Simulation summary

DFT (r2SCAN) gives KZn4Sb3O12 in R3 an O c-axis RMS displacement at 298 K of 0.081 Å and an rms displacement of O perpendicular to c at 298 K of 0.083 Å.
r²SCAN+U gives SrNi2TeO6 in R3 a Sr c-axis RMS displacement at 298 K of 0.092 Å, an rms displacement of Sr perpendicular to c at 298 K of 0.081 Å, a Ni c-axis RMS displacement at 298 K of 0.076 Å, an rms displacement of Ni perpendicular to c at 298 K of 0.071 Å, a Te c-axis RMS displacement at 298 K of 0.059 Å and an rms displacement of Te perpendicular to c at 298 K of 0.057 Å.
r²SCAN+U gives Ba3MnHf2O9 in P-3m1 a Ba c-axis RMS displacement at 298 K of 0.071 Å, an rms displacement of Ba perpendicular to c at 298 K of 0.070 Å, a Mn c-axis RMS displacement at 298 K of 0.052 Å, an rms displacement of Mn perpendicular to c at 298 K of 0.051 Å, a Hf c-axis RMS displacement at 298 K of 0.051 Å and an rms displacement of Hf perpendicular to c at 298 K of 0.052 Å.
DFT (r2SCAN) gives η-Mn3N2 a Mn c-axis RMS displacement at 298 K of 0.066 Å, an rms displacement of Mn perpendicular to c at 298 K of 0.071 Å, a N c-axis RMS displacement at 298 K of 0.064 Å and an rms displacement of N perpendicular to c at 298 K of 0.073 Å.
r²SCAN+U gives MnCrAsO6 in P4_2nm a Mn c-axis RMS displacement at 298 K of 0.045 Å, an rms displacement of Mn perpendicular to c at 298 K of 0.050 Å, a Cr c-axis RMS displacement at 298 K of 0.046 Å, an rms displacement of Cr perpendicular to c at 298 K of 0.052 Å, an As c-axis RMS displacement at 298 K of 0.044 Å and an rms displacement of As perpendicular to c at 298 K of 0.050 Å.
DFT (r2SCAN) predicts that Ba2Sc2O5 in Ima2 has an rms vibrational amplitude of Ba in the a direction at 298 K of 0.076 Å, an rms displacement of Ba along the b axis at 298 K of 0.085 Å, a Ba c-axis RMS displacement at 298 K of 0.089 Å, an rms vibrational amplitude of Sc in the a direction at 298 K of 0.082 Å, an rms displacement of Sc along the b axis at 298 K of 0.072 Å and a Sc c-axis RMS displacement at 298 K of 0.071 Å.
DFT (r2SCAN) predicts that Cu3TaTeSe2S in Cm has an rms vibrational amplitude of Cu in the a direction at 298 K of 0.120 Å, an rms displacement of Cu along the b axis at 298 K of 0.119 Å, a Cu c-axis RMS displacement at 298 K of 0.119 Å, an rms vibrational amplitude of Ta in the a direction at 298 K of 0.081 Å, an rms displacement of Ta along the b axis at 298 K of 0.080 Å and a Ta c-axis RMS displacement at 298 K of 0.080 Å.
DFT (r2SCAN) gives Mg2V2O7 in P-1 an rms vibrational amplitude of O in the a direction at 298 K of 0.100 Å, an rms displacement of O along the b axis at 298 K of 0.103 Å and an O c-axis RMS displacement at 298 K of 0.100 Å.
DFT (r2SCAN) predicts that Zr2TlC MAX phase has a Zr c-axis RMS displacement at 298 K of 0.058 Å, an rms displacement of Zr perpendicular to c at 298 K of 0.059 Å, a Tl c-axis RMS displacement at 298 K of 0.069 Å, an rms displacement of Tl perpendicular to c at 298 K of 0.096 Å, a C c-axis RMS displacement at 298 K of 0.073 Å and an rms displacement of C perpendicular to c at 298 K of 0.065 Å.
r²SCAN+rVV10 gives SrCaSeS in R3m a Sr c-axis RMS displacement at 298 K of 0.092 Å, an rms displacement of Sr perpendicular to c at 298 K of 0.090 Å, a Ca c-axis RMS displacement at 298 K of 0.092 Å, an rms displacement of Ca perpendicular to c at 298 K of 0.095 Å, a Se c-axis RMS displacement at 298 K of 0.089 Å and an rms displacement of Se perpendicular to c at 298 K of 0.090 Å.
r²SCAN+rVV10 predicts that Sn5Se7 in C2/m has an rms vibrational amplitude of Sn in the a direction at 298 K of 0.169 Å, an rms displacement of Sn along the b axis at 298 K of 0.123 Å, a Sn c-axis RMS displacement at 298 K of 0.152 Å, an rms vibrational amplitude of Se in the a direction at 298 K of 0.160 Å, an rms displacement of Se along the b axis at 298 K of 0.110 Å and a Se c-axis RMS displacement at 298 K of 0.145 Å.
DFT (r2SCAN) predicts that Sc2(SeO3)2(SeO4) in P2_1/c has an rms vibrational amplitude of Sc in the a direction at 298 K of 0.075 Å, an rms displacement of Sc along the b axis at 298 K of 0.082 Å, a Sc c-axis RMS displacement at 298 K of 0.098 Å, an rms vibrational amplitude of Se in the a direction at 298 K of 0.085 Å, an rms displacement of Se along the b axis at 298 K of 0.087 Å and a Se c-axis RMS displacement at 298 K of 0.094 Å.
DFT (r2SCAN) predicts that MgTi2O5 in C2/c has an rms vibrational amplitude of O in the a direction at 298 K of 0.075 Å, an rms displacement of O along the b axis at 298 K of 0.069 Å and an O c-axis RMS displacement at 298 K of 0.073 Å.
DFT (r2SCAN) gives NaMgAs in P4/nmm a Na c-axis RMS displacement at 298 K of 0.131 Å, an rms displacement of Na perpendicular to c at 298 K of 0.196 Å, a Mg c-axis RMS displacement at 298 K of 0.119 Å, an rms displacement of Mg perpendicular to c at 298 K of 0.096 Å, an As c-axis RMS displacement at 298 K of 0.100 Å and an rms displacement of As perpendicular to c at 298 K of 0.098 Å.
DFT (r2SCAN) gives LaPS in Pnma an rms vibrational amplitude of La in the a direction at 298 K of 0.087 Å, an rms displacement of La along the b axis at 298 K of 0.067 Å, a La c-axis RMS displacement at 298 K of 0.071 Å, an rms vibrational amplitude of P in the a direction at 298 K of 0.088 Å, an rms displacement of P along the b axis at 298 K of 0.090 Å and a P c-axis RMS displacement at 298 K of 0.097 Å.
DFT (r2SCAN) gives orthorhombic perovskite ZnGeO3 an rms vibrational amplitude of Zn in the a direction at 298 K of 0.075 Å, an rms displacement of Zn along the b axis at 298 K of 0.085 Å, a Zn c-axis RMS displacement at 298 K of 0.074 Å, an rms vibrational amplitude of Ge in the a direction at 298 K of 0.052 Å, an rms displacement of Ge along the b axis at 298 K of 0.055 Å and a Ge c-axis RMS displacement at 298 K of 0.053 Å.
r²SCAN+rVV10 gives Rb2CuBr3 in Pnma an rms vibrational amplitude of Rb in the a direction at 298 K of 0.155 Å, an rms displacement of Rb along the b axis at 298 K of 0.161 Å, a Rb c-axis RMS displacement at 298 K of 0.158 Å, an rms vibrational amplitude of Cu in the a direction at 298 K of 0.166 Å, an rms displacement of Cu along the b axis at 298 K of 0.187 Å and a Cu c-axis RMS displacement at 298 K of 0.173 Å.
DFT (r2SCAN) predicts that Y2Cu2O5 in Pnma has an rms vibrational amplitude of O in the a direction at 298 K of 0.082 Å, an rms displacement of O along the b axis at 298 K of 0.076 Å and an O c-axis RMS displacement at 298 K of 0.083 Å.
DFT (r2SCAN) predicts that CaMgSn in Pnma has an rms vibrational amplitude of Sn in the a direction at 298 K of 0.097 Å, an rms displacement of Sn along the b axis at 298 K of 0.088 Å and a Sn c-axis RMS displacement at 298 K of 0.097 Å.
DFT (r2SCAN) predicts that orthorhombic BiTaO4 has an rms vibrational amplitude of O in the a direction at 298 K of 0.088 Å, an rms displacement of O along the b axis at 298 K of 0.091 Å and an O c-axis RMS displacement at 298 K of 0.102 Å.
r²SCAN+U predicts that AgNiF3 in Pnma has an rms vibrational amplitude of Ag in the a direction at 298 K of 0.126 Å, an rms displacement of Ag along the b axis at 298 K of 0.120 Å, an Ag c-axis RMS displacement at 298 K of 0.116 Å, an rms vibrational amplitude of Ni in the a direction at 298 K of 0.079 Å, an rms displacement of Ni along the b axis at 298 K of 0.079 Å and a Ni c-axis RMS displacement at 298 K of 0.078 Å.
r²SCAN+rVV10 predicts that Pd(NO3)2 in P21/c has an rms vibrational amplitude of O in the a direction at 298 K of 0.140 Å, an rms displacement of O along the b axis at 298 K of 0.142 Å and an O c-axis RMS displacement at 298 K of 0.121 Å.
r²SCAN+U gives Cs2NaVF6 in C2/m an rms vibrational amplitude of Cs in the a direction at 298 K of 0.124 Å, an rms displacement of Cs along the b axis at 298 K of 0.123 Å, a Cs c-axis RMS displacement at 298 K of 0.135 Å, an rms vibrational amplitude of Na in the a direction at 298 K of 0.118 Å, an rms displacement of Na along the b axis at 298 K of 0.117 Å and a Na c-axis RMS displacement at 298 K of 0.110 Å.
r²SCAN+rVV10 predicts that Ba2HOBr in P3m1 has a Ba c-axis RMS displacement at 298 K of 0.103 Å, an rms displacement of Ba perpendicular to c at 298 K of 0.106 Å, an O c-axis RMS displacement at 298 K of 0.113 Å, an rms displacement of O perpendicular to c at 298 K of 0.122 Å, a H c-axis RMS displacement at 298 K of 0.183 Å and an rms displacement of H perpendicular to c at 298 K of 0.167 Å.